compound & space group & case & theory & remark & result \\
\hline
Au4 Cu1 Ga1 (010) surface & No. 65 & d_slab = 21.7 Å & hybrid DFT (HSE06) & doubtful: it includes the strain energy of another functional's geometry & γ_surf 0.8 J m⁻² \\
Cd4AsSe2I & I-42m & Sb substituting for Se, 1 in 8 & DFT (r2SCAN) & - & length of lattice vector a 6.270 Å; lattice constant c 12.80 Å; mean dopant–neighbour distance over the 4 closest atoms 2.769 Å; ΔV_atom/V_atom 1.026 % \\
NaIBr2 & P63/mmc & (11-20) surface, 4.6 Å film & DFT (r2SCAN) & - & γ_surf 0.1 J m⁻² \\
As1 Ga3 P2 & No. 31 & neutral Ga vacancy (V(Ga)) (next to 3 As and 1 P), 24-atom cell, μ_i = μ_i(pure element) & DFT (PBEsol) & - & E_form 3.4 eV \\
BaCuGe3 & I4mm & Sr substituting for Ba, 1 in 5 & hybrid DFT (HSE06) & - & DOS near E_F (about ±0.4 eV) 0.222 states/eV per atom \\
Al1 Cu2 Ni12 Pt1 & No. 139 & - & DFT (PBEsol) & - & formation energy -0.1 eV per atom \\
Al1 In1 Pt4 Y2 (10-10) surface & No. 164 & d_slab = 7.7 Å & PET-MAD-S 1.6 (machine-learned potential) & - & γ_surf 1.8 J m⁻² \\
Al3 As5 Ga3 N1 & No. 6 & neutral Al vacancy (V(Al)) (next to 2 N), 24-atom cell, μ_i = μ_i(pure element) & PET-OMAD-S (machine-learned potential) & - & E_form 2.8 eV \\
Al1 Bi1 Te3 & No. 11 & - & r2SCAN+D3(BJ)-ATM & - & average electron effective mass 0.23 m₀ \\
Ag3 Ga2 In1 Se6 & No. 12 & - & DFT (PBEsol) & - & formation energy -0.3 eV per atom \\
Cl6 In2 Rb1 Sc1 & No. 146 & neutral Rb vacancy (V(Rb)), 40-atom cell, μ_i = μ_i(pure element) & MACE-MPA-0 (machine-learned potential) & - & E_form 2.6 eV \\
Sb2 Sn1 Sr2 & No. 127 & - & DFT (r2SCAN) & doubtful & DOS near E_F (about ±0.2 eV) 0.566 states/eV per atom \\
Fe2CoNi2 & R-3m & - & PET-OMat-S (machine-learned potential) & - & second-order elastic constant C44 51.87 GPa; ν (Hill average) 0.346; isotropic aggregate V_P 5.364 km/s; polycrystalline shear wave velocity 2.600 km/s; Debye temperature from elastic constants 389.6 K \\
O4 Sn3 Zn1 & No. 38 & isolated sheet, 2-layer stack & HSE06+D3 & - & theoretical direct gap E_g,dir 2.520 eV \\
Hf2Ti3Rh & R-3m & neutral Hf-on-Ti antisite, 24-atom cell, from the pure elements & PET-OMAD-S (machine-learned potential) & - & E_form 0.3 eV \\
C3 Cr1 Ta1 Zr1 & No. 44 & - & MACE-MPA-0 (machine-learned potential) & - & lowest ω_opt(Γ) (< 0 if imaginary) 70.66 cm^-1 \\
BaNi2Si & P63/mmc & (11-20) surface, 10.0 Å film & OFR2 & doubtful & DOS near E_F (about ±0.2 eV) 0.739 states/eV per atom \\
Ca1 In2 La1 Pt4 (11-20) surface & No. 187 & d_slab = 4.6 Å & HISS & doubtful: it includes the strain energy of another functional's geometry & γ_surf 1.1 J m⁻² \\
titanium sesquisulfide & No. 148 & P dopant on a S site (P(S)), 1 in every 18 substituted & DFT (LDA) & doubtful: it includes the strain energy of another functional's geometry & energy of substitution 1.7 eV \\
Fe1 Ta6 V1 (100) surface & No. 139 & d_slab = 6.7 Å & GAM & doubtful: it includes the strain energy of another functional's geometry & γ_surf 3.1 J m⁻² \\
O6 Pb2 Sn1 Ti1 & No. 146 & neutral Pb vacancy (V(Pb)) (site 2 of 2), 30-atom cell, μ_i = μ_i(pure element) & optB88-vdW & doubtful: it includes the strain energy of another functional's geometry & E_form 4.9 eV \\
Ru6CoAg & P4/mmm & Cd substituting for Ag, 1 in 4 & hybrid DFT (HSE06) & - & energy of substitution -0.2 eV \\
BiTeCl & P63mc & sheet, 3 layers & DFT (PBEsol) & doubtful & ionization potential (IP) 4.4 eV \\
Ca3Cu4Ga4 & I-43m & - & HISS & - & DOS near E_F (about ±0.4 eV) 0.343 states/eV per atom \\
molybdenum phosphide & No. 156 & Mg dopant on a Mo site (Mg(Mo)), 1 in every 18 substituted & DFT (r2SCAN) & - & energy of substitution 1.6 eV \\
Ga1 Mg4 Zn1 (110) surface & No. 123 & d_slab = 9.2 Å & DFT (r2SCAN) & - & theoretical band gap E_g 0.0 eV \\
yttrium trifluoride (0001) surface & No. 165 & d_slab = 10.4 Å & DFT (PBEsol) & - & theoretical direct gap E_g,dir 7.429 eV \\
SrAuAs & P63/mmc & (11-20) surface, 8.9 Å film & DFT (LDA) & - & EA 3.3 eV \\
C4 Nb1 Ta2 V1 & No. 160 & - & DFT (PBEsol) & - & bulk modulus K 329 GPa \\
BeCd3S4 & I-42m & (100) surface, 5.6 Å film & r2SCAN+rVV10 & - & γ_surf 1.3 J m⁻² \\
CoBiS2 & C2/m & - & DFT (PBEsol) & - & theoretical band gap E_g 0.0 eV \\
Ga2 Ir1 Zr1 (010) surface & No. 63 & d_slab = 9.7 Å & hybrid DFT (HSE06) & - & vacuum work function 3.8 eV \\